1. clean (0001) surface of ruthenium, reaction Ru(tmm)(CO)3 → Ru(tmm)(CO)2* + CO* (Ru(tmm)(CO)3 = tricarbonyl(trimethylenemethane)ruthenium) at a full inhibitor layer of benzenethiol (bound by PhSH → C6H5* + S* + ½ H2; 1.9 per nm²), 1.57 nm² surface unit cell: optB88-vdW//r2SCAN+rVV10 (remark: not checked against measurements; the inhibitors move aside, over an unknown barrier; the top may be a constrained point on the way into the layer) transition-state energy relative to the separated reactants 0.28 eV, shift of the transition-state energy by the inhibitor, inhibited less uninhibited surface, each at its best site 3.43 eV
2. clean (111) surface of copper, reaction Hf(NMe2)4 → Hf(NMe2)3* + NMe2* (Hf(NMe2)4 = tetrakis(dimethylamido)hafnium) at a full inhibitor layer of trichloro(propyl)silane (bound by Si(nPr)Cl3 → SiC3H7Cl2* + Cl*; 2.0 per nm²), 1.48 nm² surface unit cell: r2SCAN+rVV10 (remark: not checked against measurements; the inhibitors move aside, over an unknown barrier) transition-state energy relative to the separated reactants 0.10 eV, surface reaction barrier starting from the adsorbed state 0.84 eV, reaction energy with the products still adsorbed, referenced to the separated reactants -0.54 eV
3. a-Y2Si2O7, reaction Si-O + H2O → Si-OH + H-O of one molecule with one Si-O bond, lowest of all such bonds tested: PBE0-D3(BJ) on r2SCAN+rVV10 geometries (remark: barely checked against measurements; a learned potential made the glass; probably about 0.2 eV too low, to judge by coupled cluster on molecules; the search is unsure in glasses with a metal; the molecule may have easier ways to react; the attacked bond doesn't fully break; includes a lasting rearrangement of the glass; a higher saddle may lie on the way) reaction barrier measured from the free molecule and the empty glass -0.10 eV
4. non-crystalline SiO2 with 4.1 surface OH groups per square nanometer, reaction MoF6 → MoF5* + F* at a full inhibitor layer of trimethoxy(propyl)silane (bound by Si(nPr)(OMe)3 + H* → SiC5H13O2* + CH4O; 2.8 per nm²), 1.45 nm² surface unit cell: optB88-vdW//r2SCAN+rVV10 (remark: not checked against measurements; an inhibitor lifts off the surface, over an unknown barrier; an unconfirmed saddle; includes a rearrangement of the surface; one patch of a glass that a learned potential made; the slab has a lower form) transition-state energy relative to the separated reactants 1.22 eV, surface reaction barrier starting from the adsorbed state 1.60 eV
5. clean (110) surface of tungsten, reaction HfCp(NMe2)3 → C11H22HfN3* + H* (by C-H scission; HfCp(NMe2)3 = (cyclopentadienyl)tris(dimethylamido)hafnium) at a full inhibitor layer of trimethoxy(phenyl)silane (bound by SiPh(OMe)3 → SiC9H13O3* + ½ H2; 1.3 per nm²), less one molecule per cell,, 1.48 nm² surface unit cell: r2SCAN+rVV10 (remark: not checked against measurements; an unconfirmed saddle) transition-state energy relative to the separated reactants -1.44 eV, surface reaction barrier starting from the adsorbed state 0.36 eV, shift of the transition-state energy by the inhibitor, inhibited less uninhibited surface, each at its best site 1.77 eV
6. SiBCN (amorphous, 8 at% H, model formula Si28B24N54C8H10), reaction B-N + H2 → B-H + H-N of one molecule with one B-N bond, lowest of all such bonds tested: r2SCAN on r2SCAN+rVV10 geometries (remark: barely checked against measurements; the glass is a bond-switching model; this glass's gap and easiest reactions may be those of defects; probably about 0.2 eV too low, to judge by coupled cluster on molecules) reaction barrier measured from the free molecule and the empty glass 0.75 eV
7. fluorinated silica glass (SiOF) at 7 at.% F (simulated as Si36F8O68), reaction Si-F + H2 → Si-H + HF of one molecule with one Si-F bond, lowest of all such bonds tested: r2SCAN+rVV10 (remark: barely checked against measurements; the glass is a bond-switching model; probably about 0.2 eV too low, to judge by coupled cluster on molecules) reaction barrier measured from the free molecule and the empty glass 2.45 eV
8. organosilicate glass (SiCOH) with one methyl group to three Si (modelled as Si30C10O55H30), reaction Si-O + HCl → Si-Cl + H-O of one molecule with one Si-O bond, at one 1.62 Å bond picked as typical, with the attacked Si bonded to 4 O, and the leaving O to 2 Si at an angle of 137° to the bond: PBE0-D3(BJ) on r2SCAN+rVV10 geometries (remark: barely checked against measurements; the glass is a bond-switching model; probably about 0.2 eV too low, to judge by coupled cluster on molecules; the highest of 2 saddles; a higher saddle may lie on the way) reaction barrier measured from the free molecule and the empty glass 1.33 eV, activation energy relative to the molecule's lowest-energy state next to the bond 1.46 eV
9. amorphous Ta2O5 with 4.7 OH per nm², reaction Ru(tmm)(CO)3 → Ru(tmm)(CO)2* + CO (Ru(tmm)(CO)3 = tricarbonyl(trimethylenemethane)ruthenium) at a full inhibitor layer of acetic acid (bound by AcOH + OH* → C2H3O2* + H2O; 3.9 per nm²), 1.27 nm² cell: r2SCAN+rVV10 (remark: not checked against measurements; an unconfirmed saddle; one patch of a glass that a learned potential made; the reference layer relaxed to a lower form; the slab has a lower form) transition-state energy relative to the separated reactants 0.91 eV, surface reaction barrier starting from the adsorbed state 1.79 eV, shift of the transition-state energy by the inhibitor, inhibited less uninhibited surface, each at its best site 0.23 eV
10. hydroxylated monoclinic ZrO2(-111), with 4.5 bridging OH per nm², reaction O-H* + MoCp2H2 → O-MoH2(C5H5)* + CpH (MoCp2H2 = bis(cyclopentadienyl)dihydridomolybdenum), 1.33 nm² cell: rev-vdW-DF2//r2SCAN+rVV10 (remark: r2SCAN+rVV10 missed its lab check on barriers) transition-state energy relative to the separated reactants 0.70 eV
11. a-HfSiO4, reaction Hf-O + H2O → Hf-OH + H-O of one molecule with one Hf-O bond, single site chosen for low TS energy, bond length: 2.01 Å, attacked Hf coordination: 6 O, leaving O coordination: 1 Si + 1 Hf, bond angle at that O: 103°: r2SCAN+rVV10 (remark: barely checked against measurements; a learned potential made the glass; other bonds change too; probably about 0.2 eV too low, to judge by coupled cluster on molecules; the search is unsure in glasses with a metal; the attacked bond doesn't fully break) reaction barrier measured from the free molecule and the empty glass -0.79 eV
12. a-Al3O3N, reaction Al-O + H2O → Al-OH + H-O of one molecule with one Al-O bond, one representative 1.72 Å bond, attacked Al coordinated by 3 O and 1 N, leaving O by 3 Al at 109° and 144° to that bond: PBE0-D3(BJ) on r2SCAN+rVV10 geometries (remark: barely checked against measurements; a learned potential made the glass; other bonds change too; probably about 0.2 eV too low, to judge by coupled cluster on molecules; the search is unsure in glasses with a metal; the attacked bond doesn't fully break; includes a lasting rearrangement of the glass) reaction barrier measured from the free molecule and the empty glass 1.42 eV
13. bare TiN(100), reaction HfCl4 → HfCl3* + Cl* at a full inhibitor layer of butanethiol (bound by BuSH → C4H9S* + ½ H2; 5.6 per nm²), 1.78 nm² cell: r2SCAN+rVV10 (remark: not checked against measurements; from a constrained structure, not a true saddle; the inhibitors move aside, over an unknown barrier; the reference layer relaxed to a lower form; the top may be a constrained point on the way into the layer) transition-state energy relative to the separated reactants 2.13 eV, surface reaction barrier starting from the adsorbed state 2.46 eV, shift of the transition-state energy by the inhibitor, inhibited less uninhibited surface, each at its best site 4.18 eV
14. hydrogenated amorphous silicon carbonitride (SiCN:H) with 39% H (modelled as Si36N22C28H54), reaction Si-H + NH3 → Si-NH2 + H2 of one molecule with one Si-H bond, lowest found in a search over such bonds: rev-vdW-DF2 on r2SCAN+rVV10 geometries (remark: barely checked against measurements; the glass is a bond-switching model; probably about 0.2 eV too low, to judge by coupled cluster on molecules) reaction barrier measured from the free molecule and the empty glass 0.77 eV
15. amorphous Si3N4 with surface densities of 4.3 NH2 and 4.3 NH per nm², reaction N-H* + MoCl5 → N-MoCl4* + HCl at a full inhibitor layer of pinacolborane (bound by HBpin + H* → BC6H12O2* + H2; 1.7 per nm²), 1.16 nm² surface unit cell: r2SCAN+rVV10 (remark: not checked against measurements; its edge-sharing tetrahedra may be unusually reactive; one patch of a glass that a learned potential made; the slab has a lower form) transition-state energy relative to the separated reactants 0.14 eV, surface reaction barrier starting from the adsorbed state 1.07 eV, shift of the transition-state energy by the inhibitor, inhibited less uninhibited surface, each at its best site 1.14 eV
16. low-k organosilicate glass (SiCOH) with a 2:3 CH3:Si ratio (Si27C18O45H54 supercell), reaction Si-O + H2S → Si-SH + H-O of one molecule with one Si-O bond, a single typical 1.63 Å bond between the attacked Si (bound to 3 O, 1 C) and the leaving O (bound to 2 Si, bond angle 148°): r2SCAN on r2SCAN+rVV10 geometries (remark: barely checked against measurements; the glass is a bond-switching model; probably about 0.2 eV too low, to judge by coupled cluster on molecules) reaction barrier measured from the free molecule and the empty glass 2.29 eV, activation energy relative to the molecule's lowest-energy state next to the bond 2.02 eV
17. non-crystalline Al2O3 with 7.2 surface OH groups per square nanometer, reaction O-H* + Ru(C6H6)(chd) → O-Ru(C6H6)(chd·H)* (Ru(C6H6)(chd) = (benzene)(1,3-cyclohexadiene)ruthenium), 1.11 nm² surface unit cell: ωB97M-V//r2SCAN+rVV10 (remark: r2SCAN+rVV10 missed its lab check on barriers; a lower path may exist; one patch of a glass that a learned potential made; other bonds change too; the slab has a lower form) transition-state energy relative to the separated reactants -0.22 eV
18. non-crystalline HfO2 with 6.7 surface OH groups per square nanometer, reaction O-H* + HfCl4 → O-HfCl3* + HCl at a full inhibitor layer of benzenethiol (bound by PhSH + OH* → C6H5S* + H2O; 4.2 per nm²), 1.19 nm² surface unit cell: ωB97M-V//r2SCAN+rVV10 (remark: not checked against measurements; from a constrained structure, not a true saddle; one patch of a glass that a learned potential made; other bonds change too) transition-state energy relative to the separated reactants 1.18 eV, surface reaction barrier starting from the adsorbed state 2.00 eV, shift of the transition-state energy by the inhibitor, inhibited less uninhibited surface, each at its best site 2.78 eV
19. Cu2O(100) with a bridging OH density of 5.6 nm⁻², as a model of the native oxide on Cu, reaction O-H* + HfCl4 → O-HfCl3* + HCl at a full inhibitor layer of ethanol (bound by EtOH + OH* → C2H5O* + H2O; 5.6 per nm²), less one molecule per cell,, 1.43 nm² surface unit cell: rev-vdW-DF2//r2SCAN+rVV10 (remark: not checked against measurements) transition-state energy relative to the separated reactants 0.16 eV, surface reaction barrier starting from the adsorbed state 0.81 eV, shift of the transition-state energy by the inhibitor, inhibited less uninhibited surface, each at its best site 0.68 eV, reaction energy with the products still adsorbed, referenced to the separated reactants -0.22 eV, net reaction energy with reactants and products at infinite separation -0.03 eV
20. clean (111) surface of platinum, reaction Hf(NMe2)4 → C8H23HfN4* + H* (by C-H scission; Hf(NMe2)4 = tetrakis(dimethylamido)hafnium) at a full inhibitor layer of bis(dimethylamino)dimethylsilane (bound by SiMe2(NMe2)2 → SiC6H17N2* + ½ H2; 1.2 per nm²), 1.67 nm² surface unit cell: optB88-vdW//r2SCAN+rVV10 (remark: not checked against measurements; an unconfirmed saddle; other bonds change too) transition-state energy relative to the separated reactants -0.63 eV, surface reaction barrier starting from the adsorbed state 0.68 eV, shift of the transition-state energy by the inhibitor, inhibited less uninhibited surface, each at its best site 2.28 eV
21. borosilicate glass (Si30B8O72 model, Si:B = 15:4), reaction B-O + HF → B-F + H-O of one molecule with one B-O bond, for one 1.38 Å B–O bond selected for low product energy, attacked B coordinated by 3 O, leaving O by 2 B, B–O–B angle 130°: r2SCAN+rVV10 (remark: barely checked against measurements; the glass is a bond-switching model; probably about 0.2 eV too low, to judge by coupled cluster on molecules) reaction barrier measured from the free molecule and the empty glass 0.38 eV, activation energy relative to the molecule's lowest-energy state next to the bond 0.83 eV
22. clean (110) surface of molybdenum, reaction HfCl4 → HfCl3* + Cl* at a full inhibitor layer of ethanol (bound by EtOH → C2H5O* + ½ H2; 5.9 per nm²), less one molecule per cell,, 1.54 nm² surface unit cell: r2SCAN+rVV10 (remark: not checked against measurements; from a constrained structure, not a true saddle; the inhibitors move aside, over an unknown barrier; the reference layer relaxed to a lower form; the top may be a constrained point on the way into the layer) transition-state energy relative to the separated reactants 0.13 eV, shift of the transition-state energy by the inhibitor, inhibited less uninhibited surface, each at its best site 3.31 eV
23. SiOCN (amorphous, 11 at% H, model formula Si40O40N18C10H14), reaction Si-C + HF → Si-F + H-C of one molecule with one Si-C bond, at a representative 1.88 Å Si–C bond, attacked Si coordinated by 2 O, 1 N and 1 C, leaving C by 2 H and 2 Si at 106°, 106° and 129° to the bond: r2SCAN on r2SCAN+rVV10 geometries (remark: barely checked against measurements; the glass is a bond-switching model; probably about 0.2 eV too low, to judge by coupled cluster on molecules) reaction barrier measured from the free molecule and the empty glass 1.64 eV, activation energy relative to the molecule's lowest-energy state next to the bond 1.91 eV
24. amorphous MoO3 slab with a surface OH density of 4.1 per nm², modeling the native oxide on molybdenum, reaction Hf(OiPr)4 → Hf(OiPr)3* + OiPr* (Hf(OiPr)4 = tetraisopropoxohafnium), 1.46 nm² surface unit cell: rev-vdW-DF2//r2SCAN+rVV10 (remark: r2SCAN+rVV10 missed its lab check on barriers; from a constrained structure, not a true saddle; one patch of a glass that a learned potential made) transition-state energy relative to the separated reactants -1.39 eV